According to r2SCAN, the (100) surface of ScTaO4 (I-4m2) (7.8 Å film) has an electron affinity of 3.37 eV.
At the WC level, a (010) slab of InGa$_{2}$As$_{3}$ (Imm2, orthorhombic) (film thickness 18.7 Å) shows an electron affinity of 4.34 eV.